Q: What does DFT (PBE) give for antifluorite sodium selenide (-1% uniaxial strain along [001])?
A: The static relative permittivity is 7.2.

Task: estimate the PET-MAD-S 1.6 (machine-learned potential) result for GaAlAsSb (P3m1).
Answer: mean atomic volume 26.1 A^3/atom

Q: What does DFT (r2SCAN) give for a two-dimensional (2D) nanosheet of SnIn2Te4?
A: The average DOS within approximately ±0.2 eV of the Fermi level is 0.208 states/eV per atom.

Q: What does DFT (PBEsol) give for HfZrTi2O8 (C222) (+1.2% uniaxial strain along [001])?
A: The strain energy is 0.757 meV per atom and the uniaxial stress σ (positive in tension) is 1.674 GPa.

Task: estimate the MACE-MPA-0 (machine-learned potential) result for TiRu3O8 (C2/m).
Answer: min. optical phonon freq. at Γ (imag. as negative) -71.61 cm⁻¹

Q: What does DFT (PBE) give for aluminium arsenate (I-4) (remark: doubtful)?
A: The average nearest-neighbor distance is 1.707 angstrom.

Q: What does MACE-MPA-0 (machine-learned potential) give for BaSrGe2S6 (P-6m2)?
A: The min. optical phonon freq. at Γ (imag. as negative) is -55.54 cm⁻¹.

Q: What does PET-OMat-S (machine-learned potential) give for In3Sb (Pm-3m)?
A: The mean atomic volume is 28.6 A^3/atom.